Calculated properties

With r2SCAN+rVV10, we obtain for the 237Np nuclear gamma resonance (NGR) spectrum of Sr2NpS4 (Pbam) an isomeric shift of Np referred to NpAl2 of -3 mm/s.